Calculated properties

* (010)-oriented SnSi2CGe2 surface in #8, 3.7 Å thick film: r2SCAN+D3(BJ) CBM depth below vacuum 4.09 eV